Simulation summary

GGA-PBEsol predicts that Fr₂Au₆Se₃S (Cm) has a harmonic mean of the directional hole effective masses of 0.457 m0, a polycrystalline shear modulus in the Voigt-Reuss-Hill approximation of 5.40 GPa, a Young's modulus (Voigt–Reuss–Hill average) of 14.09 GPa, a frequency of the highest optical mode at Γ in the computed cell of 333.6 cm⁻¹, a mixing energy relative to FrAu₃Se₂ and FrAu₃S₂ in the P3̄m1 structure of 1.005 meV/atom and a ν (Hill average) of 0.305.
rev-vdW-DF2 gives RaIn2Br6 (R3) (remark: doubtful) a harmonic mean of the directional hole effective masses of 3.037 m0.
vdW-DF2 predicts that Li₃LuAs₂ (P3̄m1) has a harmonic mean of the directional hole effective masses of 0.266 m0.
r²SCAN gives Cs₂MgI₂Br₂ (I4/mmm) a harmonic mean of the directional hole effective masses of 1.616 m0, a frequency of the highest optical mode at Γ in the computed cell of 193.4 cm⁻¹ and a mixing energy relative to Cs₂MgBr₄ and Cs₂MgI₄ in the I4/mmm structure of -22.04 meV/atom.